At the HSE06-D3(BJ)//r2SCAN+rVV10 level, the etch step (*O)SiF3 + H2O(g) → *OH + SiF3(OH)(g) (H2O breaking the last Si-O back bond; once the site has reacted with 1 HF) on α-quartz SiO2(0001) with 9.7 F per nm² (1.44 nm² cell) (remark: not checked against measurements) shows an initial-state adsorption energy E_ad (negative for binding) of -0.28 eV, a ΔE_rxn with reactants and products at infinite separation of 0.21 eV, a reaction energy before product desorption (relative to isolated reactants) of -0.30 eV and a desorption energy of the gas-phase product of 0.51 eV.
At the rev-vdW-DF2//r2SCAN+rVV10 level, the reaction SiH3CH3(g) → SiH3* + CH3* (dissociative adsorption) at the two atoms of the upper terrace's last dimer (bare Si and bare Si) on otherwise H-passivated Si(001)-2×1 surface with rebonded SB steps (slab model with a 4.73 nm² lateral cell) (remark: not checked against measurements; a bare dimer is flat rather than buckled in some state) shows a pre-reaction adsorption energy, negative when bound of -0.34 eV and an energy of reaction, from isolated reactants to product of -2.12 eV.